Within GGA-PBEsol, Cd4ZnSTeSe3 (C2) is found to have a formation energy from the elements of -0.5 eV per atom.
LaYFe2CSi2 (Cm) was studied in SCAN (remark: doubtful: it includes the strain energy of another functional's geometry), where its formation energy from the elements equals -0.6 eV per atom.
Fe1 Ga4 In1 (I4/mcm) was studied in r²SCAN, where its formation energy from the elements equals 0.1 eV per atom.
Within PET-OMAD-S (machine-learned potential), LaYRhCu (F-43m) is found to have a formation energy from the elements of -0.5 eV per atom.